Formula & Functional & Remark & Reaction energy from total electronic energies [eV] & Gibbs free energy change at 200 °C for gaseous reactants and products each at 1 bar [eV] & Gibbs free energy change at 300 °C for gaseous reactants and products each at 1 bar [eV] & Gibbs free energy change at 400 °C for gaseous reactants and products each at 1 bar [eV] \\
\hline
reaction MoH2(EtCp)2(g) + 2 (CH3)2NNH2(g) → Mo(s) + 2 CH3NCH2(g) + 6 C2H4(g) + 2 HCN(g) & r²SCAN+rVV10//rev-vdW-DF2 & this method missed its lab check, putting depositions too far uphill & 6.65 & 0.32 & -0.88 & -2.06 \\
reaction 2 RuH2(PF3)4(g) + 3 SiHCl3(g) + H2(g) → Ru2Si3(s) + 8 PF3(g) + 9 HCl(g) & rev-vdW-DF2 & this method missed its lab check, putting depositions too far uphill & 7.90 & -0.40 & -2.00 & -3.57 \\
reaction W((CH3)3CN)2(N(CH3)2)2(g) + 2 SiH3CH3(g) → WSi2(s) + 2 CH3C(CH2)CH3(g) + 2 CH3NCH2(g) + 2 HCN(g) + 7 H2(g) & RPBE//rev-vdW-DF2 & this method missed its lab check, putting depositions too far uphill & 6.21 & -1.47 & -2.80 & -4.15 \\
the reaction CoCp(CO)2(g) + AlI3(g) + 5/2 H2(g) → CoAl(s) + CH3CHCH2(g) + C2H4(g) + 2 CO(g) + 3/2 I2(g) & rev-vdW-DF2 & this method missed its lab check, putting depositions too far uphill & 2.47 & 1.82 & 1.62 & 1.44 \\